First-principles data

| Compound | Symmetry | Case | experiment | Theory | Result |
|---|---|---|---|---|---|
| SnS2 | I4/m | - | - | PBEsol | average volume per atom 26.5 A^3/atom |
| Al$_2$S$_3$ | P6$_1$, no. 169 | at 2 GPa | Al2S3 (P61) at ambient pressure: band gap = 4.1 eV | LDA | calculated smallest direct gap 3.143 eV |
| FeSi-type OsSi | - | - | - | PBE | bulk modulus K 212 GPa |
| Cs$_2$Zn$_3$N$_2$S | P6/mmm, no. 191 | - | - | PBE | ΔE$_f$ -0.11 eV/atom |
| Zr$_3$Cu$_4$Ge$_2$ | P$\bar{6}$2m, no. 189 | - | - | PBEsol | ΔE$_f$ -0.54 eV/atom |
| HfNiSi | F-43m | -0.75% biaxial strain in the (001) plane | - | PBE | softest optical mode frequency at q = 0 (negative if unstable) 238.1 1/cm |
| KCu$_4$In$_6$ | P$\bar{6}$m2, no. 187 | on the lattice of KAu4In6 | - | LDA | mean density of states in a window of roughly ±0.4 eV centred on E$_F$ 0.347 states/eV per atom |
| Ti$_2$SiGe | Pmmm, no. 47 | +1.5% biaxial strain in the (001) plane | - | MS2 | mean density of states in a window of roughly ±0.2 eV centred on E$_F$ 0.523 states/eV per atom |
| Ag$_4$PdNiSn$_2$ | Pm, no. 6 | -2% biaxial strain in the (001) plane | - | PBEsol | calculated energy band gap 0.00 eV |
| HfWO5 | Pm | -3% biaxial strain in the (010) plane | - | PBEsol | average volume per atom 12.8 A^3/atom |
| Ge$_2$Si$_5$C$_5$ | Cm, no. 8 | - | - | r²SCAN+D3(BJ) | mean density of states in a window of roughly ±0.4 eV centred on E$_F$ 0.119 states/eV per atom |
| K$_4$ZnP$_2$ | R$\bar{3}$m, no. 166 | +3% biaxial strain in the (0001) plane | - | B3LYP | calculated energy band gap 1.99 eV |